monoclinic ZrO2 (P2_1/c, No. 14), tantalum–vacancy complex (Ta_{Zr}–Vac_{O}), charge 0, spin 1/2, on the O site with 4 Zr at a mean 2.21 Å, about C1 symmetry, nucleus: Zr with 7 O at 2.05 to 2.27 Å, 3.42 Å from the atom with the most spin
functional: PBEsol on HSE06 geometries
remark: hardly checked against measurements for such a metal; the isotropic part is numerically unsure by about 3 MHz; the isotropic part lacks core polarization
isotropic hyperfine parameter a for zirconium-91: -7.69 MHz

HfZrO4 (Pc), Mg on Hf's site next to Y on Hf's site, polar orthorhombic phase, Hf and Zr in alternate (001) planes, charge 0, spin 1/2, about C1 symmetry, nucleus: Zr with 7 O at 2.06 to 2.27 Å, 2.1 Å from the atom with the most spin
functional: HSE06
remark: a lower, rearranged state exists; the isotropic part is numerically unsure by about 3 MHz; the isotropic part lacks core polarization
isotropic hyperfine parameter a for zirconium-91: 9.09 MHz